## (111)-oriented β-PbF2 surface, ligand transfer F* + Si(CH3)4 → CH3* + SiF(CH3)3, which hands CH3 to a top Pb atom (originally bonded to 7 F), 1.35 nm² cell
r2SCAN+rVV10 results
remark: a surface atom is also pulled from its site; may include a rearrangement of the surface
length of the new C-Pb bond in the product: 2.31 Å